Q: What does HSE06 give for the (010) face of HfZr2Rh3 [Immm] (t_film = 8.7 Å) (remark: doubtful: it includes the strain energy of another functional's geometry)?
A: The γ_surf is 2.2 J/m2.